FrCuPuS3 (Cmcm, #63); HSE; calculated minimum vertical gap between the valence and conduction bands: 1.55 eV